Task: estimate the r2SCAN+rVV10 result for Sn$_2$Se$_3$S [Pmn2$_1$].
Answer: layer height h from lowest to highest nucleus 3.18 Å, single-layer strain on separation from the parent crystal -0.2 %, interlayer spacing in the crystal 6.20 Å and min. interlayer contact length 3.73 Å

Task: estimate the r2SCAN+rVV10 result for As$_2$O$_3$ [P2$_1$/c].
Answer: layer height h from lowest to highest nucleus 2.11 Å, interlayer spacing in the crystal 4.37 Å and min. interlayer contact length 2.83 Å

Q: What does r2SCAN+rVV10 give for SbSeS$_5$ [P1]?
A: The layer height h from lowest to highest nucleus is 6.11 Å, the interlayer spacing in the crystal is 6.43 Å and the min. interlayer contact length is 3.09 Å.

Task: estimate the r2SCAN+rVV10 result for rhombohedral UNa<sub>2</sub>I<sub>6</sub> [R-3, no. 148].
Answer: layer height h from lowest to highest nucleus 3.58 Å, interlayer spacing in the crystal 6.92 Å and min. interlayer contact length 4.20 Å

Q: What does r2SCAN+rVV10 give for Ca$_2$IBr$_3$ [P-3m1]?
A: The layer height h from lowest to highest nucleus is 3.80 Å, the single-layer strain on separation from the parent crystal is 0.0 %, the interlayer spacing in the crystal is 6.56 Å and the min. interlayer contact length is 4.00 Å.

Task: estimate the r2SCAN+rVV10 result for CuClF [Pmmn].
Answer: layer height h from lowest to highest nucleus 5.28 Å, interlayer spacing in the crystal 7.75 Å and min. interlayer contact length 3.62 Å

Q: What does r2SCAN+rVV10 give for Ca2LaZn2Ge2 [R-3m]?
A: The layer height h from lowest to highest nucleus is 8.34 Å, the single-layer strain on separation from the parent crystal is 0.2 %, the interlayer spacing in the crystal is 11.84 Å and the min. interlayer contact length is 4.15 Å.

Q: What does r2SCAN+rVV10 give for C$_{14}$H$_{10}$Cl$_4$Fe$_2$N$_8$ [P2$_1$/c]?
A: The layer height h from lowest to highest nucleus is 14.71 Å, the interlayer spacing in the crystal is 14.33 Å and the min. interlayer contact length is 2.30 Å.

Q: What does r2SCAN+rVV10 give for ZrCl$_2$ [R3m]?
A: The layer height h from lowest to highest nucleus is 3.43 Å, the single-layer strain on separation from the parent crystal is 0.0 %, the interlayer spacing in the crystal is 6.46 Å and the min. interlayer contact length is 3.61 Å.

Task: estimate the r2SCAN+rVV10 result for Ba$_4$In$_2$O$_7$ [Cmcm].
Answer: layer height h from lowest to highest nucleus 11.26 Å, interlayer spacing in the crystal 13.91 Å and min. interlayer contact length 3.56 Å

Task: estimate the r2SCAN+rVV10 result for V2O5 [P21/m].
Answer: layer height h from lowest to highest nucleus 7.01 Å, interlayer spacing in the crystal 7.04 Å and min. interlayer contact length 2.83 Å

Q: What does r2SCAN+rVV10 give for Ti$_2$TeS$_3$ [Pm]?
A: The layer height h from lowest to highest nucleus is 3.26 Å, the single-layer strain on separation from the parent crystal is 0.0 %, the interlayer spacing in the crystal is 6.22 Å and the min. interlayer contact length is 3.62 Å.

Task: estimate the r2SCAN+rVV10 result for CuCd$_3$Br$_8$ [C2/m].
Answer: layer height h from lowest to highest nucleus 3.27 Å, interlayer spacing in the crystal 6.23 Å and min. interlayer contact length 3.78 Å

Task: estimate the r2SCAN+rVV10 result for HfTe5 [Cm].
Answer: layer height h from lowest to highest nucleus 4.02 Å, interlayer spacing in the crystal 7.06 Å and min. interlayer contact length 4.02 Å

Task: estimate the r2SCAN+rVV10 result for Mg$_3$Si$_4$O$_{10}$(O$_2$) [Cc].
Answer: layer height h from lowest to highest nucleus 6.62 Å, interlayer spacing in the crystal 9.32 Å and min. interlayer contact length 3.03 Å

Task: estimate the r2SCAN+rVV10 result for KB$_5$O$_7$(OH)$_2$·H$_2$O [P2$_1$/c].
Answer: layer height h from lowest to highest nucleus 9.80 Å, interlayer spacing in the crystal 9.33 Å and min. interlayer contact length 1.74 Å

Task: estimate the r2SCAN+U+rVV10 result for CaMnCl₆ [C2].
Answer: layer height h from lowest to highest nucleus 2.70 Å, interlayer spacing in the crystal 5.67 Å and min. interlayer contact length 3.47 Å

Q: What does r2SCAN+rVV10 give for Ag$_4$Br$_5$F$_2$ [C2/m]?
A: The layer height h from lowest to highest nucleus is 7.37 Å, the single-layer strain on separation from the parent crystal is -0.3 %, the interlayer spacing in the crystal is 10.50 Å and the min. interlayer contact length is 3.28 Å.

Task: estimate the r2SCAN+rVV10 result for ZrTiS$_4$ [P2/m].
Answer: layer height h from lowest to highest nucleus 2.89 Å, single-layer strain on separation from the parent crystal 0.0 %, interlayer spacing in the crystal 5.79 Å and min. interlayer contact length 3.53 Å

Q: What does r2SCAN+rVV10 give for SnSe [Cmcm]?
A: The layer height h from lowest to highest nucleus is 2.85 Å, the interlayer spacing in the crystal is 5.89 Å and the min. interlayer contact length is 3.63 Å.

Task: estimate the r2SCAN+rVV10 result for NbS2 [R3m].
Answer: layer height h from lowest to highest nucleus 3.12 Å, single-layer strain on separation from the parent crystal 0.0 %, interlayer spacing in the crystal 6.13 Å and min. interlayer contact length 3.57 Å

Task: estimate the r2SCAN+rVV10 result for Gd$_2$SBr$_2$ [R-3m].
Answer: layer height h from lowest to highest nucleus 6.62 Å, single-layer strain on separation from the parent crystal 0.0 %, interlayer spacing in the crystal 9.71 Å and min. interlayer contact length 3.86 Å

Q: What does r2SCAN+rVV10 give for C15H14CoN2O4 [P-1]?
A: The layer height h from lowest to highest nucleus is 9.47 Å, the interlayer spacing in the crystal is 7.11 Å and the min. interlayer contact length is 2.10 Å.

Q: What does r2SCAN+rVV10 give for SiS$_2$ [P2$_1$/c]?
A: The layer height h from lowest to highest nucleus is 3.13 Å, the interlayer spacing in the crystal is 6.01 Å and the min. interlayer contact length is 3.76 Å.